[DFT-HSE06] wurtzite aluminum nitride, Ge_Al–Ca_Al complex, charge +1, spin 1/2, about C1 symmetry, nucleus: Al with 4 N at 1.86 to 1.94 Å, 1.94 Å from the atom with the most spin (remark: the isotropic part lacks core polarization): isotropic ²⁷Al hyperfine coupling a = -21.6 MHz, axial ²⁷Al hyperfine coupling b (A∥ = a + 2b) = 0.96 MHz
[DFT-HSE06] θ-aluminium oxide in C2/m, monoclinic, Mg_Al center, charge 0, spin 1/2, on the Al site with 6 O at a mean 1.93 Å, about C1 symmetry, nucleus: Al with 6 O at 1.87 to 1.96 Å, 1.96 Å from the atom with the most spin (remark: HSE06, which gave the structure, may spread the hole too far; the isotropic part lacks core polarization): isotropic ²⁷Al hyperfine coupling a = -15.3 MHz, axial ²⁷Al hyperfine coupling b (A∥ = a + 2b) = 1.03 MHz